Simulation summary

When vacancy-mediated migration of Rh in TiTaN$_{2}$ (space group #141) (ordered alloy, substitutional on the N site, paired with a N vacancy) is calculated with r2SCAN (remark: not checked against measurements; activation energies built on it missed their lab check), the 3D migration barrier is 2.58 eV and the E$_{saddle}$,max (solute hops) − E$_{min}$ (solute–vacancy pair) is 1.21 eV. When Pd migration by the interstitial mechanism in TiAlN2 (space group I41/amd) (an ordered alloy) is calculated with r2SCAN (remark: not checked against measurements), the diffusion barrier along [100] is 1.74 eV, the 3D migration barrier is 1.92 eV and the dissolution energy of Pd at the rate-limiting saddle point (reference: bulk palladium) is 10.89 eV. When diffusion of interstitial Mg in TiSi$_{2}$ (space group #70) (lattice parameters a < b < c) is calculated with PBEsol on r²SCAN geometries (remark: not checked against measurements), the diffusion barrier along [101] is 0.59 eV and the energy cost of the true interstitial over the most stable form, where it replaces a host atom on its site is 0.50 eV. When C migration by the interstitial mechanism in cubic BAs (space group F-43m) (path: the lowest for long-range travel, charge 0) is calculated with PBEsol (remark: a change of spin could lower the barrier; not checked against measurements), the migration barrier E$_{m}$ is 1.11 eV, the activation volume for migration (positive when the barrier increases with pressure) is 0.8 Å^3, the strain derivative of the migration barrier for biaxial strain in the (001) plane (tensile positive), minimum over orientations is -51 meV/%, the highest slope of migration energy vs. tensile biaxial strain in the (001) plane among hop orientations is 69 meV/%, the min. dE_m/dε over orientations (uniaxial stress ∥ [110], tensile ε > 0) is -97 meV/% and the largest (most positive) strain coefficient of the migration energy among orientations, under uniaxial tension along [110] is 61 meV/%.